First-principles data

HSE06 on r²SCAN+rVV10 geometries gives Gd/Ta co-substituted Pca2₁ HfO₂ (Gd on 12.5% of cation sites, Ta on 12.5% of cation sites) (stress-free, one quasi-random Hf24Gd4Ta4O64 cell, lowest unconstrained path found for polarization reversal in 32 formula units) (remark: 4f levels left out) a calculated E_gap (at the transition state) of 5.45 eV. HSE06 on r²SCAN+rVV10 geometries gives wurtzite AlN with 16.7% Mg and 8.33% V on the cation sublattice (stress-free, one quasi-random Al36Mg8V4N48 cell, uniform polarization reversal through the layered hexagonal structure) a calculated E_gap (at the transition state) of 1.09 eV.